HSE06 predicts that Zn_Si near the a-SiO₂/a-InGaZnO₄ interface (a-SiO₂ side, 0.8 Å from interface 2, site with 4 O nearest neighbors) (remark: one site in one model; a metastable level; includes a wider rearrangement of the stack; involves a charge at which the stack's own anions bond to each other; not converged with the cell's size; this method missed its lab check) has an ε(0/-1) − E_VBM, a-InGaZnO₄ of 1.84 eV, a trap depth below the conduction band of amorphous InGaZnO₄, 0/-1 transition of 0.78 eV, an ε(0/-1) − E_VBM, a-SiO₂ of 2.95 eV and a trap depth below the conduction band of amorphous SiO₂, 0/-1 transition of 4.53 eV.